Computed values

InGaZnO₄ (amorphous), Zn atom (neighbours O at 1.87, 1.99 and 2.07 Å; H at 1.72 Å; nearest metal Ga at 2.95 Å; 1.72 Å from the defect) at an O vacancy holding one H (charge 0; as H on metal; the missing O was bonded to 1 Ga and 2 Zn; nearest metals Ga at 1.7 Å, Zn at 2.1 Å, In at 2.6 Å, Zn at 3.0 Å and Zn at 3.4 Å) | LAK on r2SCAN geometries (remark: a learned potential made the glass; this form is never the stable one in HSE06) | s-orbital spin population in the atom's PAW sphere: 0.004 electrons | p-orbital spin population in the atom's PAW sphere: 0.005 electrons | d-orbital spin population in the atom's PAW sphere: 0.002 electrons